{"formula": "Ag₂MgSiTe₄", "sg": "I-42m, #121", "xc": "BLYP", "remark": "doubtful: it includes the strain energy of another functional's geometry", "E_form [eV atom⁻¹]": -0.28}
{"formula": "Cs₂Cd₂SnTe₄", "sg": "C2/m, #12", "xc": "DFT-PBEsol", "remark": "without LO-TO splitting", "top zone-centre optical mode [1/cm]": 159}
{"formula": "tetragonal tungsten trioxide", "sg": "P4/ncc, #130", "case": "uniaxial strain ∥ [110]: -1.5%", "xc": "PET-OMAD-S (machine-learned potential)", "remark": "without LO-TO splitting", "top zone-centre optical mode [1/cm]": 1051}
{"formula": "Mg₃Zr", "sg": "P4/mmm, #123", "xc": "DFT-PBEsol", "E_form [eV atom⁻¹]": 0.01}